First-principles data

| crystal | space group | theory | result | expt. |
|---|---|---|---|---|
| Co2 Cu3 Rb3 S6 | C2 | r²SCAN | density 4.19 g/cm³; E_hull (compound itself excluded from the hull) 8 meV per atom; cohesive energy (E_coh) 3.69 eV/atom; electronic density of states at the Fermi level N(E_F) 0.45 per eV per atom | - |
| Bi2 Ni5 O12 | C2/m | r²SCAN+rVV10 | density 6.91 g/cm³; cohesive energy (E_coh) 4.46 eV/atom | - |
| Cu1 F9 Rb7 | C2/m | r²SCAN | density 3.87 g/cm³; E_hull (compound itself excluded from the hull) 44 meV per atom; cohesive energy (E_coh) 3.70 eV/atom | - |
| Al1 Ba1 Sn1 | P3m1 | r²SCAN | density 4.81 g/cm³; E_hull (compound itself excluded from the hull) 10 meV per atom; cohesive energy (E_coh) 3.53 eV/atom; electronic density of states at the Fermi level N(E_F) 0.44 per eV per atom | - |
| o'-P2O5 | - | r²SCAN+rVV10 | density 2.98 g/cm³; E_hull (compound itself excluded from the hull) -256 meV per atom; cohesive energy (E_coh) 5.21 eV/atom | density 2720 kg/m³ (layer form); P4O10 (phase not stated): cohesive energy 1612.8 kcal/mol, or 4.9956 eV per atom (298 K, crystalline, thermochemical) |
| Ir1 Na1 O3 | Cmcm | r²SCAN+rVV10 | density 7.97 g/cm³; E_hull (compound itself excluded from the hull) -11 meV per atom; cohesive energy (E_coh) 4.67 eV/atom; electronic density of states at the Fermi level N(E_F) 0.46 per eV per atom | - |
| Li1 N2 Os1 | P6_3/mmc | r²SCAN | density 9.85 g/cm³; E_hull (compound itself excluded from the hull) 233 meV per atom; cohesive energy (E_coh) 4.84 eV/atom; electronic density of states at the Fermi level N(E_F) 0.28 per eV per atom | - |
| chalcopyrite AuInSe2 | - | r²SCAN | density 7.05 g/cm³; E_hull (compound itself excluded from the hull) 87 meV per atom; cohesive energy (E_coh) 3.10 eV/atom; electronic density of states at the Fermi level N(E_F) 0.01 per eV per atom | - |
| I8 P3 Y8 | R-3m | PBE | density 4.54 g/cm³; E_hull (compound itself excluded from the hull) 17 meV per atom; cohesive energy (E_coh) 4.29 eV/atom; electronic density of states at the Fermi level N(E_F) 0.32 per eV per atom | - |
| orthorhombic SrHfO3 | Pnma | r²SCAN | density 7.64 g/cm³; E_hull (compound itself excluded from the hull) -49 meV per atom; cohesive energy (E_coh) 6.99 eV/atom | density 7.6 g/cm³ (orthorhombic perovskite) |
| ThRhGe | I41md | PBEsol | density 10.78 g/cm³; electronic density of states at the Fermi level N(E_F) 0.82 per eV per atom | - |
| B1 Be1 Ni1 | F-43m | PBE | density 4.94 g/cm³; E_hull (compound itself excluded from the hull) 212 meV per atom; cohesive energy (E_coh) 5.01 eV/atom; electronic density of states at the Fermi level N(E_F) 0.46 per eV per atom | - |
| Mn1 Si2 Th1 | Cmcm | r²SCAN | density 7.64 g/cm³; cohesive energy (E_coh) 5.25 eV/atom; electronic density of states at the Fermi level N(E_F) 0.572 per eV per atom | - |
| Br6 Pt1 Te2 | P-1 | rev-vdW-DF2 | density 5.22 g/cm³; E_hull (compound itself excluded from the hull) 62 meV per atom | - |
| C2H6O2Se | P-1 | r²SCAN+D4 | density 2.19 g/cm³; E_hull (compound itself excluded from the hull) 324 meV per atom | - |
| ScCr2NbS6 | R-3 | r²SCAN+rVV10 | density 3.75 g/cm³; cohesive energy (E_coh) 5.03 eV/atom | - |
| H2 N1 P2 S3 | P1 | r²SCAN+D4 | density 1.91 g/cm³ | - |
| La2 Mg1 O6 Pd1 | R-3 | r²SCAN+rVV10 | density 6.91 g/cm³; E_hull (compound itself excluded from the hull) -87 meV per atom; cohesive energy (E_coh) 5.95 eV/atom | - |
| Fr1 I4 Li1 Mg1 | I222 | r²SCAN | density 3.83 g/cm³; E_hull (compound itself excluded from the hull) 14 meV per atom | - |
| Cs1 S1 Sc1 Te1 | Pnma | r²SCAN | density 4.43 g/cm³; E_hull (compound itself excluded from the hull) 58 meV per atom; cohesive energy (E_coh) 4.18 eV/atom | - |
| TiRu3Os2Al4 | P4/mmm | r²SCAN | density 10.25 g/cm³; E_hull (compound itself excluded from the hull) 7 meV per atom; cohesive energy (E_coh) 6.10 eV/atom; electronic density of states at the Fermi level N(E_F) 0.66 per eV per atom | - |
| VSe | P63/mmc | r²SCAN | density 5.86 g/cm³; cohesive energy (E_coh) 4.66 eV/atom | - |
| Cu1 Li3 Mg3 | R3m | r²SCAN | density 2.03 g/cm³; cohesive energy (E_coh) 1.95 eV/atom; electronic density of states at the Fermi level N(E_F) 0.387 per eV per atom | - |
| Cs5 Nb2 Sn10 | Amm2 | r²SCAN | density 5.13 g/cm³; E_hull (compound itself excluded from the hull) 87 meV per atom; cohesive energy (E_coh) 3.09 eV/atom; electronic density of states at the Fermi level N(E_F) 0.55 per eV per atom | - |
| Cs3Lu2I9 | P-3m1 | PBE | density 4.67 g/cm³; E_hull (compound itself excluded from the hull) 27 meV per atom; cohesive energy (E_coh) 3.05 eV/atom | Cs3Lu2I9 (phase not stated): density 4.8 g/cm³ (Ce-doped) |
| Ba2Pb(BO3)2 | C2/m | r²SCAN | density 6.07 g/cm³; E_hull (compound itself excluded from the hull) 26 meV per atom; cohesive energy (E_coh) 5.94 eV/atom | - |
| Cl4 Cs2 I1 Tl1 | P4/mmm | r²SCAN | density 3.53 g/cm³; E_hull (compound itself excluded from the hull) 97 meV per atom; cohesive energy (E_coh) 2.70 eV/atom | - |
| double perovskite Bi2NiMnO6 | P2_1/c | r²SCAN+U | density 8.99 g/cm³; E_hull (compound itself excluded from the hull) 19 meV per atom | - |
| Cu1 F6 Fe1 K2 | I4/mmm | r²SCAN | density 3.79 g/cm³; E_hull (compound itself excluded from the hull) 47 meV per atom; cohesive energy (E_coh) 4.12 eV/atom; electronic density of states at the Fermi level N(E_F) 0.89 per eV per atom | - |
| As2 S3 | P6_3cm | r²SCAN+rVV10 | density 3.19 g/cm³; E_hull (compound itself excluded from the hull) 26 meV per atom; cohesive energy (E_coh) 3.22 eV/atom | As2 S3 (phase not stated): density 3.43 g/cm³ (300 K), cohesive energy 3.32 eV per atom (heats of formation) |
| MnPO4 | C2/c | r²SCAN+U | density 3.76 g/cm³; E_hull (compound itself excluded from the hull) -47 meV per atom | MnPO4 (purpurite, Pnma): density 3.4 g/cm³ |
| Ac1 Na1 Te2 | Fm-3m | r²SCAN+rVV10 | density 6.58 g/cm³; cohesive energy (E_coh) 4.01 eV/atom | - |